- hydroxylated α-cristobalite SiO₂(101) (single silanols, 4.9 OH/nm²), C atom (in C6H20HfLaN3O2; bonded to 3 H, N and La) of the adsorbed product of the step La-O-H* + Hf(NMe2)4 → La-O-Hf(NMe2)3* + HNMe2 (earlier: LaCp3 binds at O-H and loses Cp as CpH, then H2O replaces the grafted group's Cp with OH, releasing CpH (twice)), coverage 0.61 per nm²: PBEsol ΔSCF on r2SCAN+rVV10 geometries (remark: not checked against measurements; the product may have lower forms; less sure, as electrons probably drifted into a level that the hole pulls down) core-level C 1s binding-energy shift relative to C bonded to 3 H and N in gaseous Hf(NMe2)4, a mean over 8 such atoms 0.76 eV
- pristine Al(111), C atom (in C2H6N; bonded to 3 H and N; one of 2 alike) of the adsorbed product of the step Hf(NMe2)4 → Hf(NMe2)3* + NMe2*, coverage 0.91 per nm²: r2SCAN ΔSCF on r2SCAN+rVV10 geometries (remark: not checked against measurements; the product may have lower forms) core-level C 1s binding-energy shift (relative to C bonded to 3 H and N in gaseous Hf(NMe2)4, a mean over 8 such atoms, after adding the adsorbate-free surface's work function) -1.22 eV, initial-state part of the C 1s shift (relative to C bonded to 3 H and N in gaseous Hf(NMe2)4, a mean over 8 such atoms, after adding the adsorbate-free surface's work function) 0.62 eV, final-state (screening) part of the C 1s shift (relative to C bonded to 3 H and N in gaseous Hf(NMe2)4, a mean over 8 such atoms, after adding the adsorbate-free surface's work function) -1.84 eV
- Ru(0001) slab with an ordered (2×2) overlayer of O adatoms in threefold hcp positions (¼ monolayer), C atom (bonded to 2 H, N and C; one of 2 alike) of intact adsorbed HNEt2, coverage 0.99 per nm²: PBEsol ΔSCF on r2SCAN+rVV10 geometries (remark: not checked against measurements) core-level C 1s binding-energy shift (relative to C bonded to 2 H, N and C in gaseous HNEt2, after adding the adsorbate-free surface's work function) -0.60 eV
- pristine W(110), C atom (bonded to H, 2 C and Ru, and to W of the surface) of intact adsorbed (benzene)(1,3-cyclohexadiene)ruthenium, coverage 0.88 per nm²: r2SCAN ΔSCF on r2SCAN+rVV10 geometries (remark: not checked against measurements; partly dissociated, with a bond stretched by over 18%) core-level C 1s binding-energy shift (relative to C bonded to H, 2 C and Ru in gaseous Ru(C6H6)(chd), a mean over 6 such atoms, after adding the adsorbate-free surface's work function) -0.98 eV, initial-state part of the C 1s shift (relative to C bonded to H, 2 C and Ru in gaseous Ru(C6H6)(chd), a mean over 6 such atoms, after adding the adsorbate-free surface's work function) 1.41 eV, final-state (screening) part of the C 1s shift (relative to C bonded to H, 2 C and Ru in gaseous Ru(C6H6)(chd), a mean over 6 such atoms, after adding the adsorbate-free surface's work function) -2.39 eV
- hydroxylated wurtzite ZnO(0001) with a bridging OH density of 5.6 × 10¹⁴ cm⁻², C atom (bonded to 3 H and Si; one of 2 alike) of intact adsorbed SiMe2(NMe2)2, coverage 0.92 per nm²: PBEsol ΔSCF on r2SCAN+rVV10 geometries (remark: not checked against measurements; the slab has an unscreened polarization field; a bond of the surface opens) C 1s binding energy shift relative to C bonded to 3 H and one Si in gas-phase SiMe2(NMe2)2 -2.60 eV
- GaN(101̄0) (clean surface), C atom (in C8H13Pt; bonded to H, 2 C and Pt; one of 2 alike) of reacted Pt(MeCp)Me3 (split into C8H13Pt (on Ga and N) and CH3 (on Ga)), coverage 1.01 per nm²: PBEsol ΔSCF on r2SCAN+rVV10 geometries (remark: not checked against measurements; other products may be lower) core-level C 1s binding-energy shift (relative to C bonded to H, 2 C and Pt in gaseous Pt(MeCp)Me3, a mean over 4 such atoms) -0.43 eV
- SiO₂/4H-SiC (polar faces), C atom (bonded to 3 C at 1.52 to 1.56 Å; 0.5 Å from the defect's centre; 5.7 Å into the 4H-SiC from the interface at the Si face (0001) of 4H-SiC) at a Si vacancy (charge +1; spin moment 1 μB; 5.8 Å into the 4H-SiC from the interface at the Si face (0001) of 4H-SiC) in a stack: HSE06 ΔSCF (remark: atoms' shifts narrowly missed their lab check; one small model of the interface; the mean of any spin-split line; atoms move off their sites) ΔEB(C 1s) relative to the mean EB inside the 4H-SiC without the defect 2.43 eV
- pristine (0001) facet of hexagonal-phase La₂O₃, C atom (in C5H7O2; bonded to 3 H and C; one of 2 alike) of reacted acetylacetone (enol) (split into C5H7O2 (on La) and H (on O)), coverage 0.83 per nm²: HSE06 ΔSCF on r2SCAN+rVV10 geometries (remark: not checked against measurements; other products may be lower; a little less sure, as it converged slowly) core-level shift of C 1s with respect to the C bonded to 3 H and C in gaseous acetylacetone, averaged over 2 such atoms -1.07 eV
- pristine surface of amorphous HfO₂, C atom (in C2H3O2; bonded to 2 O and C) of reacted acetic acid (split into C2H3O2 (on Hf) and H (on O)), coverage 0.84 per nm²: PBEsol ΔSCF on r2SCAN+rVV10 geometries (remark: not checked against measurements; one small patch, and a learned potential made the glass; other products may be lower; less sure, as electrons probably drifted into a level that the hole pulls down) BE(C 1s) − BE(C 1s, C bonded to 2 O and C in AcOH gas) -1.35 eV
- hydroxylated monoclinic ZrO2(-111), with 4.5 bridging OH per nm², C atom (bonded to 2 H and 2 C) of intact adsorbed Si(nPr)Cl3, coverage 0.75 per nm²: HSE06 ΔSCF on r2SCAN+rVV10 geometries (remark: not checked against measurements; partly dissociated, with a bond stretched by over 18%; at best metastable, as a reacted form is lower; a bond of the surface opens) core-level C 1s binding-energy shift (relative to C bonded to 2 H and 2 C in gaseous Si(nPr)Cl3) -1.80 eV
- bare Ir(111), C atom (in C10H9Co2O4; bonded to 2 C and 2 Co) of reacted dicobalt hexacarbonyl tert-butylacetylene (split into C10H9Co2O4 (on Ir), 2 × CO (on Ir) and H (on Ir)), coverage 0.63 per nm²: RPBE ΔSCF on r2SCAN+rVV10 geometries (remark: not checked against measurements; other products may be lower) core-level C 1s binding-energy shift (relative to C bonded to 2 C and 2 Co in gaseous CCTBA, after adding the adsorbate-free surface's work function) -1.38 eV
- surface-hydroxylated (0001) α-Al₂O₃ (areal density of bridging OH = 15.3 nm⁻²), C atom (bonded to 3 H and C; one of 3 alike) of intact adsorbed Ta(NtBu)(NMe2)3, coverage 0.73 per nm²: r2SCAN ΔSCF on r2SCAN+rVV10 geometries (remark: not checked against measurements) core-level C 1s binding-energy shift (relative to C bonded to 3 H and C in gaseous Ta(NtBu)(NMe2)3) -0.94 eV, initial-state part of the C 1s shift (relative to C bonded to 3 H and C in gaseous Ta(NtBu)(NMe2)3) -0.26 eV, final-state (screening) part of the C 1s shift (relative to C bonded to 3 H and C in gaseous Ta(NtBu)(NMe2)3) -0.68 eV
- pristine Cu(110), C atom (in C2H5; bonded to 3 H and C) of the adsorbed product of the step ZnEt2 → ZnEt* + Et*, coverage 0.93 per nm²: r2SCAN ΔSCF on r2SCAN+rVV10 geometries (remark: not checked against measurements; the product may have lower forms) ΔBE (C 1s, adsorbate-free surface WF added) vs. C bonded to 3 H and C in DEZn gas -1.71 eV, initial-state part of the C 1s shift (relative to C bonded to 3 H and C in gaseous ZnEt2, after adding the adsorbate-free surface's work function) 0.58 eV, final-state (screening) part of the C 1s shift (relative to C bonded to 3 H and C in gaseous ZnEt2, after adding the adsorbate-free surface's work function) -2.29 eV
- gaseous isopropylamine (iPrNH2), C atom (bonded to 3 H and C; one of 2 alike), isolated molecule: all-electron r2SCAN ΔSCF on r2SCAN+rVV10 geometries ΔBE(C 1s) vs. gas-phase CH₄ (reference C bonded to 4 H) -0.40 eV
- In₀.₅Ga₀.₅As(110) (clean surface), C atom (bonded to H, O and 2 C) of intact adsorbed iPrOH, coverage 0.69 per nm²: PBEsol ΔSCF on r2SCAN+rVV10 geometries (remark: not checked against measurements; the alloy is an ordered stand-in) carbon 1s core-level binding-energy shift relative to carbon bonded to H, O and 2 carbon in gaseous 2-propanol -0.50 eV
- clean (0001) surface of β-Si₃N₄, C atom (in C2H5; bonded to 2 H and C, and to Si of the surface) of reacted C2H6 (split into C2H5 (on Si) and H (on N)), coverage 0.67 per nm²: HSE06 ΔSCF on r2SCAN+rVV10 geometries (remark: not checked against measurements; the surface is metastable, as it has a lower form; other products may be lower) BE(C 1s) − BE(C 1s, C bonded to 3 H and C in C₂H₆ gas) -1.59 eV
- bare Si₀.₅Ge₀.₅(100) in the p(2×2) buckled-dimer reconstruction, C atom (bonded to 2 H and C, and to Si of the surface) of intact adsorbed C2H4, coverage 0.82 per nm²: HSE06 ΔSCF on r2SCAN+rVV10 geometries (remark: not checked against measurements; one random arrangement of the alloy) BE(C 1s) − BE(C 1s, C bonded to 2 H and C in C₂H₄ gas) -2.12 eV
- TiN(100) (clean surface), C atom (in C4H12NSi; bonded to 3 H and C; one of 3 alike) of the adsorbed product of the step SiH2(NHtBu)2 → SiH2(NHtBu)* + NHtBu*, coverage 0.86 per nm²: r2SCAN ΔSCF on r2SCAN+rVV10 geometries (remark: not checked against measurements; the program warned about the relaxation's electronic state; the product may have lower forms; the hole is probably overscreened in this small cell) core-level C 1s binding-energy shift (relative to C bonded to 3 H and C in gaseous SiH2(NHtBu)2, after adding the adsorbate-free surface's work function) -1.11 eV, final-state (screening) part of the C 1s shift (relative to C bonded to 3 H and C in gaseous SiH2(NHtBu)2, after adding the adsorbate-free surface's work function) -1.68 eV
- Mo(110)-(2×1)-O (θ = 1/2, 3-fold hollow sites), C atom (in C8H21N2Si; bonded to 2 H, N and C; one of 4 alike) of reacted SiH2(NEt2)2 (split into C8H21N2Si (on O) and H (on Mo)), coverage 0.55 per nm²: r2SCAN ΔSCF on r2SCAN+rVV10 geometries (remark: not checked against measurements; other products may be lower) core-level C 1s binding-energy shift (relative to C bonded to 2 H, N and C in gaseous SiH2(NEt2)2, after adding the adsorbate-free surface's work function) -0.47 eV, initial-state part of the C 1s shift (relative to C bonded to 2 H, N and C in gaseous SiH2(NEt2)2, after adding the adsorbate-free surface's work function) 1.00 eV, final-state (screening) part of the C 1s shift (relative to C bonded to 2 H, N and C in gaseous SiH2(NEt2)2, after adding the adsorbate-free surface's work function) -1.47 eV
- bare Co(0001), C atom (bonded to H and 2 C, and to 2 Co of the surface; one of 2 alike) of intact adsorbed thiophene, coverage 1.19 per nm²: RPBE ΔSCF on r2SCAN+rVV10 geometries (remark: not checked against measurements; at best metastable, as a reacted form is lower) core-level C 1s binding-energy shift (relative to C bonded to H and 2 C in gaseous thiophene, after adding the adsorbate-free surface's work function) -0.94 eV
- clean (001) face of TiSi₂ in the C54 structure, C atom (bonded to 3 H and N; one of 8 alike) of intact adsorbed Ta(NMe2)5, coverage 0.64 per nm²: PBEsol ΔSCF on r2SCAN+rVV10 geometries (remark: not checked against measurements; the thin slab distorts; the surface is metastable, as it has a lower form; at best metastable, as a reacted form is lower; the hole is probably overscreened in this small cell) C 1s binding energy plus the adsorbate-free surface's work function, minus the 1s binding energy of C bonded to 3 H and N in gas-phase Ta(NMe2)5 -1.10 eV
- bare Ge(100) slab with p(2×2) dimer buckling, C atom (in C2H6N; bonded to 3 H and N; one of 2 alike) of reacted Ta(NMe2)5 (split into C8H24N4Ta (on Ge) and C2H6N (on Ge)), coverage 0.78 per nm²: HSE06 ΔSCF on r2SCAN+rVV10 geometries (remark: not checked against measurements; other products may be lower) C 1s core-level shift vs. C bonded to 3 H and N in gas-phase Ta(NMe2)5 -0.77 eV
- 4H-SiC (space group P63mc), Al on Si's site next to Ti on Si's site, 4H polytype, charge -1, on the Si site with 4 C at 1.89 to 1.90 Å and the Si site with 4 C at 1.88 to 1.89 Å, atom: C with 2 Si at 1.84 Å, 1 Ti at 1.97 Å and 1 Al at 1.98 Å, 2.0 Å from the defect: HSE06 ΔSCF on r2SCAN geometries (remark: such values missed their lab check) ΔEB(C 1s) relative to the same site in the perfect lattice -1.37 eV, C 1s XPS chemical shift vs. the mean of all carbon sites in the defect-free crystal -1.35 eV
- NH₂-, OH- and NH-terminated amorphous Si₂N₂O (1.7, 3.4 and 3.4 per nm², respectively), C atom (in CO; bonded to O, and to N and Si of the surface) of reacted CO (turned into CH2NO (with NH2 from the slab, on Si)), coverage 0.85 per nm²: HSE06 ΔSCF on r2SCAN+rVV10 geometries (remark: not checked against measurements; one small patch, and a learned potential made the glass; the surface is metastable, as it has a lower form; other products may be lower; less sure, as electrons probably drifted into a level that the hole pulls down) C 1s binding energy minus that of C bonded to O in gaseous CO -3.97 eV